| formula | space group | case | theory | remark | result |
|---|---|---|---|---|---|
| HfTi2NbN4 | P4mm | neutral Ti-on-Nb antisite defect, 32-atom supercell | HSE06 | - | average DOS within approximately ±0.4 eV of the Fermi level 0.332 states/eV per atom |
| Rh3CuZn2 | - | (010) film, about 13 Å thick ({110} on the underlying cubic axes), with Ni for the outermost Cu | PBEsol | - | work function Φ 5.06 eV |
| Ta2WGe3Si3 | C2 | - | LDA | doubtful: it includes the strain energy of another functional's geometry | formation energy -0.31 eV atom⁻¹ |
| HfZrN2 | P63/mmc | (11-20) surface, 7.9 Å film | HSE06 | - | theoretical electronic band gap 0.00 eV |
| RbCu4Se3 | P4/mmm | Au replacing Cu, 1 out of 16 | MACE-MPA-0 (machine-learned potential) | - | ΔE_sub 0.40 eV |
| Zr3Fe2Cu (101) surface | P4/mmm | thickness t = 8.9 Å | r²SCAN+rVV10 | - | specific surface energy 2.56 J/m2 |
| WPt2 (001) surface | Cmcm | thickness t = 11.3 Å | MVS | - | average DOS within approximately ±0.2 eV of the Fermi level 0.465 states/eV per atom |
| PdNiCu2 (11-20) surface | R-3m | thickness t = 3.9 Å | SevenNet-l3i5 (machine-learned potential) | - | specific surface energy 1.72 J/m2 |
| SrCuMnSe3 | Cmcm | - | r2SCAN | - | cell volume per atom 21.9 A^3/atom |
| CoNi2Ga6 (10-10) surface | P-3m1 | thickness t = 13.8 Å | LDA | - | work function Φ 4.46 eV |
| Pd13Te3 | Fd-3m | S replacing Te (site 2 of 2), 1 out of 6 | BEEF-vdW | doubtful: it includes the strain energy of another functional's geometry | ΔE_sub 0.95 eV |
| CaLaSe2 | I41/amd | - | PBEsol | - | average DOS within approximately ±0.4 eV of the Fermi level 0.389 states/eV per atom |
| Sc3Ni4Ge4 | Immm | - | r2SCAN | - | average DOS within approximately ±0.4 eV of the Fermi level 0.509 states/eV per atom |
| Th3Sb4 | I-43d | neutral Sb-site vacancy, 28-site supercell, μ_Sb at the Sb-rich limit | PET-OMat-S (machine-learned potential) | - | E_form 2.28 eV |
| KTl2Br3 (010) surface | Immm | thickness t = 9.8 Å | PBEsol | - | E_vac − E_CBM 2.41 eV |
| anticotunnite Mg2Si | - | Cu replacing Mg (12-fold site), 1 out of 16 | HSE06 | - | average DOS within approximately ±0.4 eV of the Fermi level 0.189 states/eV per atom |